{"formula": "C10H9BrClNO2", "sg": "P2_1, no. 4", "case": "at 4 GPa", "xc": "DFT-LDA", "effective mass of electrons [m_0]": 2.60}
{"formula": "I3Np", "sg": "P6_3/m, no. 176", "xc": "HSE", "remark": "not the ground state", "effective mass of electrons [m_0]": 0.74}
{"formula": "AsBiCa2OSr2", "sg": "I4mm, no. 107", "case": "+3% biaxial strain in the (110) plane", "xc": "HLE17", "effective mass of electrons [m_0]": 0.31}
{"formula": "BaGeK2SSe3", "sg": "P1, no. 1", "xc": "r²SCAN", "effective mass of electrons [m_0]": 0.56}
{"formula": "Br5Cs2Li2Na", "sg": "P-1, no. 2", "xc": "DFT-LDA", "effective mass of electrons [m_0]": 0.35}
{"formula": "Br6MgSbTl", "sg": "P312, no. 149", "case": "at 0.5 GPa", "xc": "HSE", "effective mass of electrons [m_0]": 1.02}
{"formula": "double perovskite Ba2INaO6", "xc": "HSE", "effective mass of electrons [m_0]": 0.48}
{"formula": "MgSe2Zn", "sg": "P3m1, no. 156", "case": "+4.5% uniaxial strain along [0001]", "xc": "GGA-PBEsol", "effective mass of electrons [m_0]": 0.12}
{"formula": "AgHgIS", "sg": "Pmma, no. 51", "case": "+0.8% biaxial strain in the (001) plane", "xc": "DFT-LDA", "effective mass of electrons [m_0]": 0.23}
{"formula": "C3H9ClPb", "sg": "P2_1/m, no. 11", "case": "at 4 GPa", "xc": "HSE06+D3", "effective mass of electrons [m_0]": 0.72}
{"formula": "BaFeO6Sb", "sg": "P312, no. 149", "xc": "r²SCAN", "effective mass of electrons [m_0]": 1.27}
{"formula": "AgBN4Si4", "sg": "P-43m, no. 215", "xc": "HSE", "effective mass of electrons [m_0]": 0.55}
{"formula": "C6H8O4", "sg": "P1", "case": "+3.6% biaxial strain in the (010) plane", "xc": "SCAN+rVV10", "remark": "doubtful", "effective mass of electrons [m_0]": 3.09}
{"formula": "AuCl4Rb", "sg": "P2_1/c, no. 14", "xc": "r²SCAN", "effective mass of electrons [m_0]": 1.11}
{"formula": "N", "sg": "Immm, no. 71", "case": "at 4.5 GPa", "xc": "vdW-DF-cx", "effective mass of electrons [m_0]": 1.37}
{"formula": "C12H16Cl4N2O6Pt", "sg": "P-1, no. 2", "case": "at 4 GPa", "xc": "HSE06+D3(BJ)", "effective mass of electrons [m_0]": 1.64}